- NaMnTiF₆ in #149: r²SCAN formation energy -3.24 eV per atom
- SmAu2Ge2 in P21/m: PBEsol energy to lift an f electron into the empty bands, in the Hubbard-I limit 6.2 eV
- CsCuCrSe3 in Cmcm: r²SCAN (remark: the magnetic order is undecided) magnetic moment 0.40 μB per atom
- K₅NaP₂ in #187, gap: G0W0, wavelength: 589, thickness: 500: r2SCAN+rVV10 calculated Kane energy of the transition across the least direct gap 0.10 eV